## wurtzite GaN (P63mc), interstitial Be, charge +2, C3v symmetry, local vibrational mode: the 3rd highest of 3, 2-fold degenerate, in a phonon gap
DFT (r2SCAN) results
kinetic energy fraction of the mode localized on a Ga neighbor at 2.27 Å from the defect Be: 0.03